Simulation summary

ωB97M-V/SMD//B3LYP-D4 with no outer waters gives aqueous [AsO2(C3H2O4)(OH)]²⁻ (tetrahedral, singlet, ligand bound by 1 carboxyl O; ligand, in any protonation state: malonate) an IAO charge on As of 2.10 e, a Knizia IAO charge on the malonate ligand of -1.44 e, an average oxo ligand charge (IAO) of -1.08 e, a partial charge on the hydroxide ligand from intrinsic atomic orbital analysis of -0.51 e and a max q_IAO(H) of 0.381 e.
HSE06 gives a Ca_Ge center in zinc-blende Ge0.5Si0.5 a nearest-neighbour Ca–Si distance, charge state +1 of 2.74 Å and a calcium displacement from the lattice site in the +1 charge state of 1.17 Å.
HSE06 ΔSCF on r2SCAN+rVV10 geometries gives an O atom (in a molecule with no bond to the surface; bonded to C and Sb; accepting an H bond from O; one of 3 alike) of intact adsorbed Sb(OEt)3 on silanol-terminated SiO2 (α-cristobalite, (101) face) with 4.9 single ≡Si–OH sites per nm² (surface coverage 0.61 nm⁻²) (remark: its lab check passed, but had no case like this; less sure, as electrons probably drifted into a level that the hole pulls down) an E_B(O 1s) (adsorbate-free surface E_vac = 0, calibrated to one experimental line) of 537.06 eV and an O 1s core-level shift with respect to the substrate line of -0.89 eV.
r2SCAN with HSE06 band edges predicts that a Rh_Mg center in sellaite (magnesium fluoride) (remark: less sure for a partly filled d or f shell; the host's gap may be too narrow) has a trap level E_t − E_v (+/0) of 4.69 eV, a trap depth E_c − E_t (+/0) of 4.78 eV, a trap level E_t − E_v (0/-) of 6.66 eV and a trap depth E_c − E_t (0/-) of 2.80 eV.
harmonic transition-state theory on optB88-vdW//rev-vdW-DF2 gives the splitting of surface-bound CH3CH2I into surface-bound CH2CH2I and H on the molybdenum (110) surface already carrying 2.3 ethylcyclopentadienyl ligands per square nanometer (simulation cell of 1.75 nm² in the surface plane) (remark: the same calculation in rev-vdW-DF2 missed its lab check on clean surfaces' barriers; the path may rise further; any barrier to entering the layer is left out; only an estimate, as no saddle converged; may be too fast, as any rise to the separated fragments isn't counted; a reactant or product has no intact minimum; further bonds break past the saddle) a decadic logarithm of the reactive sticking coefficient at 300 °C in the absence of blocking by the layer of -0.2.
PBEsol at r2SCAN's lattice gives the Al_La–Si_La center in hexagonal lanthana (charge state -1, C1 symmetry) (remark: the structure may be metastable in r2SCAN) an average Si–O bond length over 2 bonds to the defect Si of 1.733 Å and an average Al–O bond length over 4 bonds to the defect Al of 1.806 Å.
binary-encounter-Bethe (BEB) theory on G0W0 levels//ωB97X-D3(BJ) gives gaseous TeO2 (name: tellurium dioxide) (remark: not checked against measurements) a total electron-impact ionization cross section at 12 eV of 0.164 Å², a total electron-impact ionization cross section at 15 eV of 1.02 Å², a total electron-impact ionization cross section at 20 eV of 2.68 Å², a total electron-impact ionization cross section at 30 eV of 5.00 Å², a total electron-impact ionization cross section at 50 eV of 7.04 Å² and a total electron-impact ionization cross section at 70 eV of 7.59 Å².
LAK on r2SCAN geometries gives an O atom (bonded to 3 Ga; 2.70 Å from the defect) at interstitial H (charge -1; as H on metal; nearest metals Ga at 1.5 Å, Ga at 2.6 Å, Ga at 2.6 Å, Ga at 2.7 Å and Ga at 3.4 Å) in Ga2O3 in the amorphous state (remark: such values missed their lab check; a learned potential made the glass; usually not the lowest form at this charge) a C_Q (e²qQ/h) of ¹⁷O of 3.73 MHz.
RPBE//rev-vdW-DF2 gives the reaction Ir(hfac)(CO)2* → Ir(CF3C(O)CC(CF3)O)(CO)2* + H* on Ir(111) precovered with 5.6 NH per nm² (1.61 nm² cell, hfac: hexafluoroacetylacetonate) (remark: the layer rearranges into a lower form than its reference; the layer has a lower arrangement that the search missed; the barrier may be too high, as the path starts above the reactants' lowest state; counts from the reactant's rearranged layer; the top may be too high, as its layer is in a higher form than the reactant's; the search may have missed a lower arrangement of the layer) an energy barrier for the surface reaction from the adsorbed initial state of 2.75 eV.
ωB97M-V//r2SCAN+rVV10 predicts that the etch step CF3I(g) → CF3 (on 1 In) + I (on 1 As) (CF3I breaking its C-I bond) on clean InAs(110) (lateral cell area of 1.57 nm²) (remark: not checked against measurements) has a ΔE‡ relative to the adsorbed state of 1.27 eV, an E_TS − E_separated reactants of 0.72 eV and a reverse activation energy of 1.42 eV.
PBEsol at r2SCAN's lattice predicts that B on C's site next to O on C's site in 4H-SiC in P63mc (4H polytype, charge 0, Cs symmetry, atom: the defect's B, with 4 Si as neighbours) has an ω_E (stiffest axis, all other atoms clamped) of 829 cm-1.
RPBE on r2SCAN+rVV10 geometries gives a polar Pca2_1 HfO2(111) slab between the (0001) faces of two ruthenium electrodes shorted together (6 cation planes thick, hcp Ru strained to fit the film, abrupt single-domain model, polarization counted from cubic fluorite, with 1/2 N added for each outermost cation at its top interface) (remark: not checked against measurements; such voltages were far off in lab checks, mostly with the wrong sign) a built-in voltage (Φ_Bn,top − Φ_Bn,bottom)/q at D = 0 of 0.23 V.
r2SCAN+rVV10 predicts that the etch step *Y + *OH + HF(g) + H2O(g) → *Y-F + H2O(g) + H2O(g) (HF turning OH into H2O, with H2O as the proton's relay) on hydroxylated bixbyite Y2O3(111), with 3.1 bridging OH per nm² (lateral cell area of 1.94 nm²) has a new Y–F bond length in the product of 2.35 Å.
r2SCAN + T-matrix predicts that Ni on Al's site in wurtzite AlN in P63mc (neutral, 3 unpaired electrons) (remark: not checked against measurements; leaves out scattering by the defect's spin or reorientation) has a lowest resonant phonon-scattering frequency, sharp or broad, from the scattering phase shifts of 5.7 THz.
PBEsol on r2SCAN geometries gives interstitial H (3.3 Å into the electrode from the electrode's outer plane; nearest its centre are H at 0.0 Å, Mo at 1.9 Å and Mo at 1.9 Å) in a stack of Mo(110)/a-Al2O3/Mo(110) MIM structure with 6.2 added oxygen atoms per nm² (remark: atoms' shifts narrowly missed their lab check; one small model of the interface; the stack has a lower, rebuilt form) a defect-induced Mo 3d core-level binding energy shift (initial-state approximation, mean of 3 atoms at 3.6 Å from the defect centre) of 0.01 eV, an initial-state Mo 3d XPS shift produced by the defect at a single atomic site 3.7 Å from its center of 0.00 eV, an initial-state Mo 3d XPS shift produced by the defect at a single atomic site 3.8 Å from its center of 0.00 eV and an initial-state Mo 3d XPS shift produced by the defect at a single atomic site 3.9 Å from its center of -0.03 eV.
PBEsol on HSE06 geometries predicts that the Cl_O–Y_Al center in α-aluminum oxide in R-3c (charge +2, spin 1/2, about C1 symmetry, nucleus: Cl with 3 Al at 2.15 to 2.25 Å and 1 Y at 2.55 Å, part of the defect, 6.12 Å from the atom with the most spin) (remark: the sign means little, as η is near 1) has an eQV_zz/h for ³⁵Cl of 13.7 MHz.
LAK on r2SCAN geometries predicts that a Ga atom (bonded to 5 O; 2.40 Å from the defect) at interstitial H (charge -1; as a hydroxyl; nearest metals Ga at 2.4 Å, Ga at 2.4 Å, Ga at 2.5 Å, In at 2.6 Å and Ga at 3.1 Å) in a-InGaO (In:Ga = 1:2) (remark: such values missed their lab check; a learned potential made the glass; metals trap two of the electrons, and in HSE06 such forms are almost never as stable as charge +1; includes a lasting rearrangement of the glass; the sign means little, as η is near 1) has a C_Q(⁷¹Ga) of -17.2 MHz.
HSE06 on r2SCAN geometries gives an In atom (bonded to 6 O at 2.08 to 2.31 Å) in a-InGaO (In:Ga = 2:1) (non-defective cell, melt-quench realization 5) (remark: such values missed their lab check, which had only other elements; a learned potential made the glass) an indium-115 quadrupolar coupling C_Q of -271 MHz.
RPBE on r2SCAN geometries gives a Cd_i center in titanium silicocarbide in P63/mmc (remark: not checked against measurements; it pushes an atom of Si off its site) a Cd defect formation energy (reference: elemental bulk Cd) of 2.40 eV.
r2SCAN+rVV10 predicts that antipolar HfO2 (orthorhombic, Pbca, No. 61) with cation-site occupancies of 3.12% Al and 3.12% Y and a compensating O-site vacancy fraction of 1.56% (zero stress, one Hf30AlYO63 special quasirandom structure (SQS)) has an ECN of O of 3.4 and an average first-shell bond length of O of 2.121 Å.
HISS predicts that the Ca_Hf–H_i center in monoclinic hafnia in P21/c (overall spin moment 0 μB when the defect charge is +1, 1 μB when it is 0, metastable arrangement when it is 0) (remark: one charge is never the lowest (negative U); the carrier changes its orbital on the way; one vibration describes it poorly; the host also self-traps holes; such barriers missed their lab check, and real ones can be far lower) has a classical barrier for hole capture at charge state 0 (configuration-coordinate diagram) of 0.88 eV.
optB86b-vdW on r2SCAN geometries predicts that Mg migration by the interstitial mechanism in MoC in P-6m2 (remark: not checked against measurements) has an activation energy for migration within the (001) plane of 1.48 eV, an upper bound on the 3D migration barrier of 3.68 eV and a solution energy at the highest saddle point, relative to bulk Mg of 9.35 eV.
LC-ωPBE-D3(BJ)/SMD//B3LYP-D4 predicts that the aqueous AlF2(H2O)-NHAl(OH)2(H2O) + HF + H3O⁺ reaction (Al–N cleavage, AlN cluster model) (1 M pre-complexed etchant, +3 explicit H2O, new metal-ligand bond forms first) (remark: this method missed its lab check; the change with temperature is unreliable; the metal has fewer neighbors than in many solids, so may react far more easily than its film; the metal may hold too few waters; ωB97M-V's barriers on metals are below measured ones; forms with a further bridge, which can be much lower, were left out) has a per-bond log10 TST rate (rate in s⁻¹) for 1 M preassociated etchant at T = 80 °C of 5.2.
r²SCAN predicts that a Ga atom (bonded to 5 O; to 4 O without the defect; 3.78 Å from the defect) at an O vacancy holding one H (charge +1; as H on metal; the missing O was bonded to 3 In and 1 Ga; nearest metals In at 2.0 Å, In at 2.4 Å, Ga at 2.5 Å, In at 2.6 Å and In at 2.8 Å) in a-InGaO (In:Ga = 3:1) (remark: such values missed their lab check; a learned potential made the glass; includes a lasting rearrangement of the glass) has a C_Q(⁷¹Ga) of 20.9 MHz and a η (EFG) of 0.53.
PBEsol ΔSCF on HSE06 geometries gives an Al atom (bonded to 1 H at 1.75 Å and 4 N at 1.93 to 2.00 Å; bonded to the added H; 3.2 Å into the Al0.25Ga0.75N from the interface at the metal face (0001) of Al0.25Ga0.75N) at interstitial H (charge -1; 2.6 Å into the Al0.25Ga0.75N from the interface at the metal face (0001) of Al0.25Ga0.75N) in a stack of Al0.25Ga0.75N/Si3N4 heterostructure formed on the polar surfaces of Al0.25Ga0.75N (remark: atoms' shifts narrowly missed their lab check; one small model of the interface; the frozen core made Al's shifts 12% off in test molecules) a ΔE_B(Al 2p) with respect to the mean E_B inside the Al0.25Ga0.75N without the defect of -0.74 eV, an initial-state part of ΔE_B(Al 2p) w.r.t. the mean E_B of interior sites in Al0.25Ga0.75N with the defect absent of -0.64 eV and a final-state contribution to the Al 2p binding-energy shift relative to the mean line inside defect-free Al0.25Ga0.75N of -0.10 eV.
HISS predicts that a Te_O center in bixbyite indium(III) oxide (overall spin moment 0 μB when the defect charge is +6, 1 μB when it is +5, metastable arrangement when it is +6) (remark: it has rearranged away from the named sites; a lower state was found; one charge is never the lowest (negative U); an unsure charge correction; one vibration describes it poorly; the host also self-traps holes; such barriers missed their lab check, and real ones can be far lower) has a classical barrier for hole capture at charge state +5 (configuration-coordinate diagram) of 0.01 eV.
r²SCAN predicts that an unsupported (10-10) film with a thickness of 0.71 nm, made of ditantalum nitride in P-3m1 ([1-210] transport at 300 K, 8-atomic-layer slab with two Ta-terminated surfaces, each cleaved 0.89 Å above the underlying Ta layer, from projections onto atom-centered spheres) (remark: magnetic here, unlike the bulk, perhaps spuriously; functionals differ widely on its moments) has a ballistic conductance projected onto layer 1 from the top (Ta), normalised to the total of 23.2 %, a ballistic conductance projected onto layer 2 from the top (Ta), normalised to the total of 15.8 %, a ballistic conductance projected onto layer 3 from the top (N), normalised to the total of 1.8 % and a ballistic conductance projected onto layer 4 from the top (Ta), normalised to the total of 9.2 %.
LAK on r2SCAN geometries gives an O atom (bonded to 1 Ga and 3 Zn; 3.94 Å from the defect) at interstitial H (charge -1; as a hydroxyl; nearest metals Zn at 2.5 Å, Zn at 2.5 Å, Zn at 2.8 Å, Zn at 2.9 Å and Ga at 3.0 Å) in a-GaZnO (Ga:Zn = 1:5) (remark: such values missed their lab check; a learned potential made the glass; metals trap two of the electrons, and in HSE06 such forms are almost never as stable as charge +1; includes a lasting rearrangement of the glass) a C_Q (e²qQ/h) of ¹⁷O of 2.34 MHz.
rev-vdW-DF2 predicts that an ordered monolayer of the thiol C12H26S (R-SH → RS* + ½ H2, R = dodecyl) on clean TiC(100) surface (4.29 molecules/nm², 2 per cell) (remark: not checked against measurements) has an energy change per molecule on reaction of the gas with the uncoated surface (negative if energy is released) of -1.65 eV, a reaction energy per unit area relative to the uncoated surface and gas-phase molecules (negative = favorable) of -7.1 eV/nm² and a bare-substrate work function of 4.71 eV.
RPBE + transition-state theory with a kT/h prefactor gives an O vacancy near the interface of SiO2 on Si(001) (model 3) (0.1 Å into the amorphous SiO2 from interface 1, total charge 0, reaction: Si-Si + H2O → Si-OH + H-Si) (remark: one path at one site in one model; not checked against measurements) a log10 of the ZPE-corrected forward rate constant in s⁻¹ at 125 °C of -6.8, a log10 of the ZPE-corrected forward rate constant in s⁻¹ at 400 °C of 1.5, a log10(k_reverse [s⁻¹]) at 125 °C, incl. ZPE of -13.9 and a log10(k_reverse [s⁻¹]) at 400 °C, incl. ZPE of -2.7.
optB88-vdW on rev-vdW-DF2 geometries gives an ordered monolayer of the alcohol C10H5F17O (R-OH → RO* + ½ H2, R = 1H,1H,2H,2H-perfluorodecyl) on Ag(111) (clean surface) (2.78 molecules/nm², 1 per cell) (remark: not checked against measurements) an energy change per molecule on reaction of the gas with the uncoated surface (negative if energy is released) of -0.99 eV.
binary-encounter-Bethe (BEB) theory on G0W0 levels//ωB97X-D3(BJ) gives gaseous Sc(vinyl)3 (name: trivinylscandium) (remark: not checked against measurements) a total electron-impact ionization cross section at 10 eV of 0.293 Å², a total electron-impact ionization cross section at 12 eV of 1.83 Å², a total electron-impact ionization cross section at 15 eV of 4.36 Å², a total electron-impact ionization cross section at 20 eV of 8.75 Å², a total electron-impact ionization cross section at 30 eV of 14.8 Å² and a total electron-impact ionization cross section at 50 eV of 19.4 Å².